Crystal  Space group  Case  Theory  Theoretical smallest direct gap [eV]  expt.
Br2 K1 Li1  #63  -  DFT-HSE06  5.562  -
SbS2  C2/m  -  HSEsol  1.403  -
Hf3S4Se2  P31m  sheet, 3 layers  HSE06+D3  2.329  -
Cd4 Hg1 S1 Te4  #160  (11-20) facet, 4.5 Å thick layer  HISS  2.868  -
bismuth sulphide (Bi₂S₃)  #167  (0001) facet, 9.3 Å thick layer  DFT-HSE06  1.846  Bi2S3 (Pnma): smallest direct gap 1.7 eV (electrodeposited film)
Au1 O1  #15  (001) facet, 5.1 Å thick layer  DFT-HSE06  0.798  -
CsRbPtC2  P3m1  (11-20) surface, 5.5 Å film  HSE12  1.941  -
Ge3 Si1  #11  (010) facet, H-terminated 11.8 Å slab  sX-LDA  1.379  -
Ba1 Hg1 K1 Sb1  #216  (110) facet, 11.6 Å thick layer  N12-SX  1.367  -
Ge1 Li2 Ra1 Se4  #121  (100) facet, 10.5 Å thick layer  N12-SX  2.722  -
Na2Nb2Se3S  P3m1  (11-20) surface, 8.7 Å film  HISS  1.402  -
As4 B2 Ga1 In1  #1  (010) facet, 5.5 Å thick layer  HISS  0.680  -